Calculated properties

* gaseous Ru(SiHCl2)Cl3: PW6B95-D3(BJ)//ωB97X-D3(BJ) energy of the singlet relative to the triplet 1.0 kJ/mol
* missing N atom near the interface of an Al2O3 film on Al0.25Ga0.75N(0001), interface 2: N-polar Al0.25Ga0.75N(000-1) against Al2O3, site 6.1 Å into Al0.25Ga0.75N with 1 Al and 3 Ga neighbours: HSE06 (remark: one site in one model; this method missed its lab check; includes rebonding) mass-weighted displacement ΔQ between the charge states (+3/+1) 7.4 amu^½ Å
* H-doped Σ7 (321)[-111] symmetric tilt grain boundary of bcc W, interstitial solute, N/A = 1.06 nm⁻²: PBEsol + Landauer transport (remark: the same calculation in r2SCAN missed its lab check on pure metals' clean boundaries; may not be converged) specific resistance added to the clean boundary's -0.020 fΩ m², specific resistance 1.08 fΩ m², mean electron reflection probability 49.8 %, Landauer conductance per area 0.4594 ×10¹⁵ S/m²
* ferroelectric orthorhombic HfO2 (space group Pca21) with 1.56% of the anion sites occupied by S, Hf32O63S supercell, cell shape and volume relaxed to zero stress: r2SCAN+rVV10 effective coordination number of Hf 6.7, mean bond length of Hf 2.137 Å, effective coordination number of O 3.4, mean bond length of O 2.134 Å, effective coordination number of S 3.2, mean bond length of S 2.417 Å
* IrAl (Pm-3m), Mo(Ir): optB86b-vdW on r2SCAN geometries (remark: not checked against measurements; may not be converged with the cell's size) solution energy (against bulk Mo and bulk Ir) 1.05 eV
* transition state of HF2⁻-mediated Ge-Si bond scission in GeH2(SiH3)-SiH3 (a SiGe cluster model) in aqueous solution, 4 further explicit waters, etchant at 1 mol/L, direct path with no adduct; at this point: Ge-F forms, Ge-Si breaks and H transfer: B3LYP-D4/C-PCM Ge-Si distance (bond to the leaving group) 3.257 Å, magnitude of the imaginary frequency 158 cm-1, Ge-F distance (forming bond) 1.874 Å, angle between the forming bond and the bond to the leaving group 164 degrees
* a shorted capacitor of tetragonal (P4mm) KNbO3 (001) between Pt(001) electrodes, 16 cation planes thick, ending in NbO2 below and KO above, fcc Pt strained to fit the film, abrupt single-domain model, polarized toward the top interface, reached by spontaneous reversal from the opposite polarity, planes counted from the interface that the polarization points away from: r2SCAN+rVV10 (remark: not checked against measurements) density of states at the Fermi level in cation plane 1 0.18 per eV per cation, density of states at the Fermi level in cation plane 2 0.0054 per eV per cation, density of states at the Fermi level in cation plane 3 0.0088 per eV per cation, density of states at the Fermi level in cation plane 4 0.00014 per eV per cation, density of states at the Fermi level in cation plane 5 0.00070 per eV per cation, density of states at the Fermi level in cation plane 6 8.3e-06 per eV per cation
* a shorted capacitor of polar (Pca21) ZrO2 (001) between W(110) electrodes, 8 cation planes thick, bcc W strained to fit the film, abrupt single-domain model, polarization counted from cubic fluorite, with 1/2 O removed and 1/2 N added for each outermost cation at its top interface, polarized toward the top interface: PBEsol on r2SCAN+rVV10 geometries (remark: the same calculation in HSE06 missed its lab check) electron barrier (interface that the polarization points away from) 1.29 eV, electron barrier (interface that the polarization points toward) 1.12 eV, hole barrier (interface that the polarization points away from) 2.57 eV, hole barrier (interface that the polarization points toward) 2.74 eV
* reaction CH4* → CH3* + H* on Ru/Si-terminated CsCl-type RuSi(110) precovered with 8.2 CH3 per nm², slab cell with a surface area of 0.97 nm²: harmonic transition-state theory on r2SCAN+rVV10//rev-vdW-DF2 (remark: the same calculation in rev-vdW-DF2 missed its lab check on clean surfaces' barriers; the surface itself rearranges; the barrier may be too high, as the path starts above the reactants' lowest state; the layer rearranges into a higher form than its reference, and a lower one may exist) log10 of the forward rate constant in s⁻¹ (200 °C) -9.5, log10 of the forward rate constant in s⁻¹ (300 °C) -6.1, log10 of the forward rate constant in s⁻¹ (400 °C) -3.8
* bixbyite-structure Y2O3(111) fluorinated to 3.1 F per nm², ligand transfer F* + Al(CH3)3 → CH3* + AlF(CH3)2, which hands CH3 to a top Y atom (originally bonded to 3 O and 3 F), 1.94 nm² slab cell: HSE06-D3(BJ)//r2SCAN+rVV10 (remark: not checked against measurements) reaction energy (from the separated reactants to the separated products) 0.84 eV, reaction energy (from the separated reactants to the adsorbed products, before desorption) -2.13 eV, desorption energy of the gaseous product 2.97 eV
* α-cristobalite SiO2(101) slab bearing 4.9 single silanols (≡Si-OH) per square nanometer of surface, those unreacted O-H bonds that were held in place (4 per cell) around the step Mg-O-H* + Hf(NMe2)4 → Mg-O-Hf(NMe2)3* + HNMe2 (earlier: MgCp2 binds at O-H and loses Cp as CpH, then H2O replaces the grafted group's Cp with OH, releasing CpH), 1.6 nm² per periodic cell: finite-field PBEsol (remark: not checked against measurements; other bonds also changed, which the equation doesn't show; the product may have lower forms; each bond is taken as a local mode) summed infrared intensity of their stretches (after the step, field normal to the surface) 14 km/mol
* ordered Hf0.5Zr0.5O2 (Pc), Sr(Hf), polar orthorhombic phase, Hf and Zr in alternate (001) planes, charge -1, spin 1/2, about C1 symmetry, nucleus: Zr with 7 O at 2.01 to 2.35 Å, 2.1 Å from the atom with the most spin: HSE06 (remark: this charge is never the stable one; the isotropic part lacks core polarization) axial ⁹¹Zr hyperfine coupling b (A∥ = a + 2b) 0.89 MHz
* vanadium at the coincidence-lattice interface of copper (111) with the nitrogen-terminated (111) face of TiN, solute coverage 1 atom per 0.66 nm², 4:3 coincidence cell, 30° rotation, TiN strained -2.4% and -2.4%: PBEsol (remark: the same calculation in r2SCAN missed its lab check; an idealized interface, with no sites tried inside the TiN; the two sides sheared, so it depends on the coverage) Rice-Wang change in the work of separation per solute atom (negative if embrittling) (solute on the Cu fracture surface) 2.49 eV
* OH-covered monoclinic HfO2(-111) (2.3 terminal OH nm⁻², 2.3 bridging OH nm⁻²), band of the Si-O stretch of O bonded to three Hf and Si (one mode per cell) at the reacting site after the step O-H* + SiCl4 → O-SiCl3* + HCl, 1.3 nm² per periodic cell: rev-vdW-DF2 (remark: such values missed their lab check in r2SCAN+rVV10; the product may have lower forms) harmonic wavenumber 550 cm-1
* amorphous In-Zn oxide (In:Zn = 1:5), O atom (neighbours Zn at 1.96 Å (which has 4 O), Zn at 1.99 Å (4 O), In at 2.12 Å (5 O), Zn at 2.19 Å (5 O)), defect-free, quenched sample 1, rearranged to a lower form, 1 eV broadening, energy scale calibrated to ZnO's measured peak: r2SCAN with a full core hole (remark: not checked against measurements; a learned potential made the glass) peak cross-section of the O K-edge absorption (1st of 3 peaks) 1.00 Mb, peak cross-section of the O K-edge absorption (2nd of 3 peaks) 0.88 Mb, peak cross-section of the O K-edge absorption (3rd of 3 peaks) 0.38 Mb
* non-crystalline In–Ga–Zn oxide with [In]:[Ga]:[Zn] = 2:1:2, O atom (bonded to 1 Ga and 2 Zn; 3.02 Å from the defect) at an O vacancy (charge +2; the missing O was bonded to 2 In and 1 Ga; nearest metals Ga at 2.0 Å, In at 2.4 Å, In at 2.4 Å, Zn at 3.1 Å and Ga at 3.3 Å): r2SCAN (remark: not checked against measurements; a learned potential made the glass; without the cell's charged background, about 0.2 eV higher per unit of positive charge; with the core hole its sign may differ) initial-state O 1s binding-energy shift (relative to its element's mean in the defect-free film) 0.32 eV, initial-state O 1s binding-energy shift (relative to the same atom without the defect) 0.15 eV